monoclinic In₆NP₃As₂ [Cm] by MS-PBEl -> calculated bandgap energy 0.00 eV
Bi3Sb3Te8 [C2/m] by DFT (PBEsol) -> calculated bandgap energy 0.00 eV
trigonal Y₃Ag₂Al [P-3m1], (10-10) surface, 17.5 Å film by HSE06 hybrid DFT -> calculated bandgap energy 0.00 eV
monoclinic PtNi₃ [C2/m] by HSE06 hybrid DFT -> calculated bandgap energy 0.00 eV
tetragonal V₂In [I4/mmm] by HSE06 hybrid DFT -> calculated bandgap energy 0.00 eV
rhombohedral Li₃CuCl₄ [R3m], (11-20) surface, 5.7 Å film by HSE06 hybrid DFT -> calculated bandgap energy 4.49 eV
hexagonal La₃PdSn₃Ge₂ [P-62m], (10-10) surface, 19.8 Å film by r2SCAN meta-GGA -> calculated bandgap energy 0.00 eV
triclinic Ca₅Li [P-1] by HSE06 hybrid DFT -> calculated bandgap energy 0.00 eV